Calculated properties

wurtzite-type CoO(0001) surface with a bridging OH coverage of 5.7 nm⁻² (model of the native oxide of Co), reaction C4H9S* → C4H8 + SH* at a full inhibitor layer of butanethiol (bound by BuSH + OH* → C4H9S* + H2O; 5.7 per nm²), 1.40 nm² supercell; optB88-vdW//r2SCAN+rVV10 (remark: r2SCAN+rVV10 missed its lab check on layers' densities and losses; a structure isn't fully relaxed; this method nearly closes the oxide's gap); reaction energy (to the adsorbed products) 0.93 eV; reaction energy (to the separated products) 1.32 eV; desorption energy of the gaseous product 0.39 eV
Cu₂O(100) with 5.6 bridging OH/nm² (model of native copper oxide), reaction O-H* + HfCl4 → O-HfCl3* + HCl at a full inhibitor layer of bis(dimethylamino)dimethylsilane (bound by SiMe2(NMe2)2 + H* → SiC4H12N* + C2H7N; 1.4 per nm²), less one molecule per cell,, 1.43 nm² supercell; r2SCAN+rVV10 (remark: not checked against measurements); reaction energy (from the separated reactants to the separated products) -1.02 eV
aminated monoclinic HfO₂(001) surface with 3.8 NH₂ and 3.8 OH groups per nm² (all in bridging sites), reaction O-H* + Ru(EtCp)2 → O-Ru(EtCp)* + EtCpH (Ru(EtCp)2 = bis(ethylcyclopentadienyl)ruthenium), 1.06 nm² supercell; rev-vdW-DF2//r2SCAN+rVV10 (remark: not checked against measurements; the slab has a lower form); reaction energy (from the separated reactants to the adsorbed products) 0.71 eV; reaction energy (from the separated reactants to the separated products) 1.51 eV; desorption energy of the gaseous product 0.80 eV
disordered RuO2 layer on Ru(0001), with 3.8 OH per nm² (a model of ruthenium's native oxide), reaction [C4H9O3P]H* + Ru(EtCp)2 → [C4H9O3P]Ru(EtCp)* + EtCpH (Ru(EtCp)2 = bis(ethylcyclopentadienyl)ruthenium) at a full inhibitor layer of butylphosphonic acid (bound by BuPO3H2 + OH* → PC4H10O3* + H2O; 3.8 per nm²), less one molecule per cell,, 1.57 nm² cell; optB88-vdW//r2SCAN+rVV10 (remark: not checked against measurements; its electronic state is in doubt; one patch of a glass that a learned potential made; the reference layer relaxed to a lower form); reaction energy (from the separated reactants to the adsorbed products) 0.02 eV; reaction energy (from the separated reactants to the separated products) 1.23 eV
Si(100)-(2×1), with one NH2 and one H on each dimer, and every NH2 on the same side of the row, reaction N-H* + Hf(MeCp)2Me(OMe) → N-Hf(MeCp)2Me* + MeOH (Hf(MeCp)2Me(OMe) = methoxo(methyl)bis(methylcyclopentadienyl)hafnium), 1.18 nm² cell; HSE06-D3(BJ)//r2SCAN+rVV10 (remark: not checked against measurements); reaction energy (from the separated reactants to the adsorbed products) -0.29 eV; reaction energy (from the separated reactants to the separated products) 0.14 eV; reaction energy (from the separated reactants to the separated products, with the surface annealed) -0.08 eV; desorption energy of the gaseous product 0.43 eV
pristine TiN(100), reaction LaCp3 → C15H14La* + H* (by C-H scission, with the H going to the surface's N; LaCp3 = tris(cyclopentadienyl)lanthanum), 1.16 nm² supercell; rev-vdW-DF2//r2SCAN+rVV10 (remark: not checked against measurements); reaction energy (from the separated reactants to the adsorbed products) -0.24 eV
bare Ru(0001), reaction NiCp2 → Ni(C5H5)* + C5H5* (NiCp2 = bis(cyclopentadienyl)nickel) at a full inhibitor layer of (dimethylamino)trimethylsilane (bound by SiMe3(NMe2) → SiC5H14N* + ½ H2; 1.9 per nm²), 1.57 nm² cell; optB88-vdW//r2SCAN+rVV10 (remark: not checked against measurements; the inhibitors move aside, over an unknown barrier); reaction energy (from the separated reactants to the adsorbed products) -2.28 eV
pristine Cu(100), reaction MoCl5 → MoCl5* (between the inhibitors) at a full inhibitor layer of butanethiol (bound by BuSH → C4H9S* + ½ H2; 5.9 per nm²), less one molecule per cell,, 1.01 nm² supercell; r2SCAN+rVV10 (remark: not checked against measurements; the inhibitors move aside, over an unknown barrier; the reference layer relaxed to a lower form); reaction energy (from the separated reactants to the adsorbed products) -2.73 eV
bare W(110), reaction Mo(cht)(CO)3 → Mo(cht)(CO)2* + CO* (Mo(cht)(CO)3 = tricarbonyl(cycloheptatriene)molybdenum) at a full inhibitor layer of butanal (bound by butanal → C4H7O* + ½ H2; 4.0 per nm²), 1.48 nm² cell; optB88-vdW//r2SCAN+rVV10 (remark: not checked against measurements; the inhibitors move aside, over an unknown barrier); reaction energy (from the separated reactants to the adsorbed products) -0.33 eV
amorphous MoO3 with 4.1 OH per nm² (a model of molybdenum's native oxide), reaction O-H* + Ru(tmm)(CO)3 → O-Ru(CO)3(tmm·H)* (Ru(tmm)(CO)3 = tricarbonyl(trimethylenemethane)ruthenium) at a full inhibitor layer of aniline (bound by aniline + OH* → C6H6N* + H2O; 2.7 per nm²), less one molecule per cell,, 1.46 nm² cell; optB88-vdW//r2SCAN+rVV10 (remark: not checked against measurements; a structure isn't fully relaxed; one patch of a glass that a learned potential made); reaction energy (from the separated reactants to the adsorbed products) -0.73 eV
a-Ta₂O₅ with a surface OH coverage of 4.7 per nm², reaction [C4H10O3P]* + Ru(tmm)(CO)3 → [C4H10O3P]Ru(tmm)(CO)2* + CO (Ru(tmm)(CO)3 = tricarbonyl(trimethylenemethane)ruthenium) at a full inhibitor layer of butylphosphonic acid (bound by BuPO3H2 + OH* → PC4H10O3* + H2O; 4.7 per nm²), less one molecule per cell,, 1.27 nm² supercell; optB88-vdW//r2SCAN+rVV10 (remark: not checked against measurements; one patch of a glass that a learned potential made; the reference layer relaxed to a lower form; the slab has a lower form); reaction energy (from the separated reactants to the adsorbed products) 1.24 eV
hydroxylated monoclinic ZrO2(-111), with 4.5 bridging OH per nm², carrying the product of Ru(dmbd)(CO)3 → Ru(dmbd)(CO)2* + CO, reaction Ru(dmbd)(CO)2* + H2 → RuH(CO)2(dmbd·H)*, 1.33 nm² cell; r2SCAN+rVV10 (remark: not checked against measurements); reaction energy (from the separated reactants to the adsorbed products) 0.42 eV